crystal & symmetry & system & theory & remark & result \\
\hline
CIN & R3m & - & r²SCAN+D3(BJ)+SOC & - & reciprocal of the direction-averaged inverse hole effective mass 1.547 m_0 \\
V4Mo3Ru & P4/mmm & - & PET-OMat-S (machine-learned potential) & - & elastic tensor component C44 53.37 GPa; νH 0.351; polycrystalline P-wave velocity 6.118 km s⁻¹; polycrystalline transverse sound velocity 2.933 km s⁻¹; θD from elastic constants 405.0 K \\
Ni3Fe2Co2 & Imm2 & - & MEAM (force field) & - & arithmetic mean of the Voigt and Reuss shear moduli 54.94 GPa; Hill Young's modulus EH 150.5 GPa; νH 0.370; polycrystalline P-wave velocity 5.588 km s⁻¹; polycrystalline transverse sound velocity 2.539 km s⁻¹; θD from elastic constants 379.9 K \\
AlNaSiS₄ & I4̄ & - & HSE06+BSE & - & electron–hole binding energy of the lowest direct excitonic state 0.831 eV; first bright exciton energy EX 4.339 eV; real part of the complex refractive index at 589 nm with excitonic effects 2.284 \\
WNb₄Se₁₀ & R3m & (0001)-plane biaxial strain: +3%, cell clamped out of plane & GFN1-xTB (tight binding) & - & density of electronic states g(E) within roughly 0.4 eV on either side of the Fermi level 0.874 states/eV per atom \\
Bi6O8S & R-3 & at 2.5 GPa & HSE & - & theoretical lowest direct bandgap 2.920 eV \\
Pt₂MnSb & I4/mmm & in the unit cell of MnRh₂Sb & r²SCAN & - & density of electronic states g(E) within roughly 0.2 eV on either side of the Fermi level 0.468 states/eV per atom; average Fermi velocity 4.974 10⁵ m/s; spin polarization near EF 4.48 %; largest single-site spin moment (m_max) 4.086 μB; orbital moment of the most magnetic element 0.005 μB \\
BiNaCs₂ & P6₃/mmc & - & r²SCAN & - & theoretical lowest direct bandgap 0.483 eV \\
IrMg₃O₆ & R3̄ & - & OFR2 & - & density of electronic states g(E) within roughly 0.4 eV on either side of the Fermi level 0.621 states/eV per atom \\
ordered Mn₂HgS₂.₅Se₀.₅ & P3m1 & - & PET-OMat-S (machine-learned potential) & without LO-TO splitting & top zone-centre optical mode 298 cm⁻¹ \\
PbCoZrLi & P4₂22 & - & HSE12 & doubtful: it includes the strain energy of another functional's geometry & configurational energy (F4̄3m ordering taken as zero) -71.62 meV atom⁻¹ \\
In₃Pd₂Gd & P6/mmm & - & WC & - & density of electronic states g(E) within roughly 0.2 eV on either side of the Fermi level 0.625 states/eV per atom; spin polarization near EF -32.76 %; largest single-site spin moment (m_max) 6.949 μB \\
B2 CoSi & - & - & HSEsol & - & density of electronic states g(E) within roughly 0.2 eV on either side of the Fermi level 0.096 states/eV per atom; spin polarization near EF 48.56 %; largest single-site spin moment (m_max) 1.019 μB \\
SnIn₂ZnP₄ & Fmm2 & - & r²SCAN & - & V/N 24.1 Å³ per atom \\
HfMg₂SbO₆ & R3 & - & rMS-RPBEl & doubtful: the average over energy may be far from the value at the Fermi level itself, and can even change the other way & density of electronic states g(E) within roughly 0.2 eV on either side of the Fermi level 0.416 states/eV per atom \\
Mn5B2 & C2/c & +1% uniaxial strain along [010] & CHGNet 0.3.0 (machine-learned potential) & - & E_strained − E_unstrained 0.417 meV atom⁻¹; uniaxial stress σ (positive in tension) 1.423 GPa \\